Simulation summary

Task: estimate the B3LYP-D4/C-PCM with no outer waters result for aqueous [MoOF(OH)3]⁻ (distorted square pyramidal, doublet).
Answer: bond length from Mo to F 1.977 Å, bond length from Mo to oxo 1.699 Å and bond length from Mo to hydroxide 1.964 Å